Simulation summary

## BaEuAg2Cu2Ge4 (space group C222), -1% uniaxial strain along [001]
HISS results
net magnetic moment: 0.70 μB/atom